{"formula": "α-cristobalite SiO2(101) surface with 4.9 single silanol groups per nm²", "case": "band of the O-H stretch of hydrogen-bonded OH bonded to Si (one mode per cell) at the reacting site after the step O-HfCl3* + iPrOH → O-HfCl2(OiPr)* + HCl (earlier: HfCl4 binds at O-H and loses Cl as HCl), 1.6 nm² supercell", "xc": "DFT-PBEsol", "remark": "another conformer than in r2SCAN+rVV10; the product may have lower forms", "mean length of the bonds involved in the stretch [Å]": 0.988}